{"compound": "L10 CoPt", "space_group": "P4/mmm", "system": "Mn-for-Pt substitution (Mn_{Pt}), doped with 12.5% manganese", "method": "DFT (PBEsol)", "density of states within about 0.4 eV of the Fermi level [states/eV per atom]": 1.264, "spin polarisation near the Fermi level [%]": -42.33, "net spin moment of the cell [μB]": 20, "largest spin moment on one atom [μB]": 3.116}
{"compound": "Hf2MoPd", "space_group": "P4/mmm", "system": "Pb substituting for Mo, 1 in 8", "method": "DFT (PBEsol)", "density of states within about 0.4 eV of the Fermi level [states/eV per atom]": 0.694}
{"compound": "TiPt4S3Se7", "space_group": "P3m1", "system": "P-for-S substitution (P_{S}) (site 1 of 3), 1 of 9 replaced", "method": "rev-vdW-DF2", "density of states within about 0.4 eV of the Fermi level [states/eV per atom]": 0.243}
{"compound": "TaW7", "space_group": "Pm-3", "system": "Mn-for-W substitution (Mn_{W}) (14-fold site), doped with 1.79% manganese", "method": "rev-vdW-DF2", "remark": "doubtful", "density of states within about 0.4 eV of the Fermi level [states/eV per atom]": 0.507}
{"compound": "Ta4Rh3", "space_group": "P6/mmm", "system": "neutral vacancy on the Ta sublattice (V_{Ta}) (15-fold site), supercell size: 28 atoms", "method": "r2SCAN meta-GGA", "density of states within about 0.4 eV of the Fermi level [states/eV per atom]": 0.684}
{"compound": "In3AlAs4", "space_group": "R-3m", "system": "neutral vacancy on the As sublattice (V_{As}) (next to 3 Al and 3 In), supercell size: 32 atoms", "method": "HSEsol", "remark": "doubtful", "density of states within about 0.4 eV of the Fermi level [states/eV per atom]": 0.315}
{"compound": "ZrGaAl2", "space_group": "I4/mmm", "system": "neutral vacancy on the Al sublattice (V_{Al}), supercell size: 36 atoms", "method": "HSE06 hybrid DFT", "density of states within about 0.4 eV of the Fermi level [states/eV per atom]": 0.300}
{"compound": "NbW7", "space_group": "R-3m", "method": "r2SCAN meta-GGA", "density of states within about 0.4 eV of the Fermi level [states/eV per atom]": 0.381}
{"compound": "Pt5Pd7", "space_group": "Cm", "system": "neutral Pd vacancy (site 2 of 7), 36-atom cell", "method": "HSE06 hybrid DFT", "density of states within about 0.4 eV of the Fermi level [states/eV per atom]": 1.148}
{"compound": "TiNb2Mo4Al", "space_group": "R-3m", "system": "neutral Al-on-Nb antisite, 32-atom cell", "method": "DFT-LDA", "density of states within about 0.4 eV of the Fermi level [states/eV per atom]": 0.957}
{"compound": "Pt2Si", "space_group": "I4/mmm", "system": "Zn substituting for Pt, 1 in 16", "method": "MS-PBEl", "density of states within about 0.4 eV of the Fermi level [states/eV per atom]": 0.315}
{"compound": "Ta6PtSn", "space_group": "Pm-3", "method": "vdW-DF-cx", "density of states within about 0.4 eV of the Fermi level [states/eV per atom]": 1.115}